DFT results

crystal	space group	case	functional	remark	result
ordered InTe0.5S0.5	Pmn2_1	-	AM05	doubtful: it includes the strain energy of another functional's geometry	formation energy per atom -0.35 eV atom⁻¹
CuIn2	I41/acd	neutral Cu-on-In antisite (10-fold site), 24-atom cell	r²SCAN+SOC	-	N(E) within ~0.4 eV of EF 0.305 states/eV per atom